Computed values

## tetragonal Mg2SiGeSb4 in I-4
B1WC results
theoretical smallest direct gap: 1.431 eV